With GW (G0W0@r2SCAN), we obtain for C2H6Zn (#14) (external pressure of 6 GPa) a calculated minimum direct band gap of 6.433 eV.